Calculated properties

MoSTe [R3m, #160], +2% (0001) biaxial strain, out-of-plane dimension fixed by HSE06+D3(BJ) → calculated energy band gap 0.76 eV
CoNi2IrAl4 [Pmmm] by r2SCAN+rVV10 → calculated energy band gap 0.00 eV